First-principles data

PET-OMat-S (machine-learned potential) predicts that rhombohedral LaBiAl2O6 (space group R32) has a softest optical mode frequency at q = 0 (negative if unstable) of -95.47 cm^-1. PET-MAD-S 1.6 (machine-learned potential) gives hexagonal strontium digallide (space group P6/mmm) (under uniaxial strain of -1.5% in the [1-100] direction) a softest optical mode frequency at q = 0 (negative if unstable) of 92.53 cm^-1. SevenNet-l3i5 (machine-learned potential) gives monoclinic GeC3O8 (space group C2) a softest optical mode frequency at q = 0 (negative if unstable) of 106.9 cm^-1. SevenNet-l3i5 (machine-learned potential) predicts that orthorhombic ZrV3Si8 (space group C222) has a softest optical mode frequency at q = 0 (negative if unstable) of 96.41 cm^-1.